Computed values

1. triclinic Sc2Ge2TeF13 (P-1): a fit to the RPA's screening (on r²SCAN's bands) inverse screening length 1.30 Å⁻¹
2. layered perovskite Sr2MoO4 (I4/mmm): r2SCAN ΔHf -2.75 eV/atom
3. orthorhombic Pb2HgF6 (lead mercury fluoride) (Cmce), (131) facet: r2SCAN IP 7.57 eV
4. monoclinic Mg2MnNi2Ga intermetallic (C2): r2SCAN total magnetic moment per atom 0.00 μB per atom
5. orthorhombic Cs2KOsO6 (cesium potassium osmium oxide) (Fmm2): r2SCAN theoretical density 5.25 g/cc, cohesive energy (E_coh) 4.16 eV/atom
6. monoclinic Ba2Sr(BO3)2 (C2/m): r2SCAN average volume per atom 14.7 Å³ per atom
7. monoclinic AlMoO3(PO4) (P2_1/c): r²SCAN+rVV10 calculated smallest direct gap 1.71 eV
8. monoclinic Pd5Si2F2 (P2_1): r2SCAN average volume per atom 16.3 Å³ per atom
9. Ti2NiGe2 (Pmc21): r2SCAN ΔHf -0.65 eV/atom
10. Fe3O2(BO3) (P2/m): r²SCAN+U net moment per magnetic atom from an unconstrained noncollinear calculation 0.17 μB
11. Mo3Fe (Pm-3n), (210) surface: PBEsol surface energy 3.22 J m-2
12. monoclinic Sr3Sc3Sb4 (strontium scandium antimonide) (Cm): r2SCAN (remark: the magnetic order is undecided) total magnetic moment per atom 0.10 μB per atom
13. tetragonal RhPtZn2 intermetallic (P4/mmm): r2SCAN average volume per atom 13.7 Å³ per atom
14. hexagonal TiMnSn4 intermetallic (P6_222), (20-21) facet: r2SCAN surface energy 0.84 J m-2
15. monoclinic Mg5SiP2 (C2/c): r²SCAN+rVV10 theoretical density 2.05 g/cc, E_hull (compound itself excluded from the hull) 32 meV per atom, cohesive energy (E_coh) 3.17 eV/atom
16. LiMgPdSn-type TiFeCoSn, double counting: fixed, bands: r2scan, kelvin: 600: r²SCAN+DMFT at 600 K with a fixed double counting magnetic-ion contribution to the states at the poorer edge of the DMFT gap (0 if there is no gap or a wide band sets it) 0.00 %
17. Zn3ZrS5 (Pmma): r²SCAN+rVV10 theoretical density 4.10 g/cc, E_hull (compound itself excluded from the hull) 61 meV per atom, cohesive energy (E_coh) 4.12 eV/atom
18. orthorhombic CrSbSe3 (Pnma): r²SCAN+rVV10 average volume per atom 23.5 Å³ per atom
19. monoclinic Na2Mn(SeO4)2·2H2O (P2_1/c): r²SCAN+U theoretical density 3.29 g/cc, E_hull (compound itself excluded from the hull) 1 meV per atom; vs observed: density 3.255 g/cm³ (X-ray density)
20. LiNi2B2 (P4/mbm): PBEsol total magnetic moment per atom 0.00 μB per atom
21. tetragonal Mn2Co intermetallic (I4/mmm): r2SCAN ΔHf -0.23 eV/atom
22. trigonal Cr3Al2Ge (chromium aluminum germanide) (P-3m1), (0001) facet: r2SCAN surface energy 1.22 J m-2
23. Bi2NiS5 (P-1): r²SCAN+rVV10 average volume per atom 22.5 Å³ per atom
24. monoclinic FeMoF6 (iron molybdenum fluoride) (P2/c): r²SCAN+U max. atomic moment 4.08 μB, saturation magnetisation μ_0M_s 0.15 T, energy advantage of parallel spin alignment over the best alternative arrangement -56 meV per magnetic atom
25. monoclinic Al7C (aluminum carbide) (P2/m): r2SCAN calculated E_gap 0.00 eV
26. monoclinic Sr2Ge2Si (P2_1/m): r2SCAN average volume per atom 26.1 Å³ per atom
27. Fe2SBr2 (F222): r²SCAN+rVV10 theoretical density 4.13 g/cc, E_hull (compound itself excluded from the hull) 66 meV per atom, cohesive energy (E_coh) 3.74 eV/atom
28. Na4CaSI4 (I4/mmm): HSE06 calculated smallest direct gap 4.26 eV, calculated electronic band gap Eg with SOC included 4.19 eV
29. triclinic FeSnSe2O6 (P-1): r²SCAN+U+rVV10 ΔHf -1.27 eV/atom
30. hexagonal NbMoMn3P5 (niobium molybdenum manganese phosphide) (P-6m2): r²SCAN+rVV10 average volume per atom 14.1 Å³ per atom
31. tetragonal Ti5Co8Rh2In5 intermetallic (I4/mmm): r2SCAN G-modulus 85 GPa, Young's modulus E 217 GPa
32. orthorhombic Bi2O3 (bismuth oxide) (Fdd2): r2SCAN G-modulus 14 GPa, Young's modulus E 37 GPa; vs observed: Bi2O3 (β (tetragonal)): Young's modulus 90 GPa (490 nm film on fused quartz, (021) oriented, nanoindentation)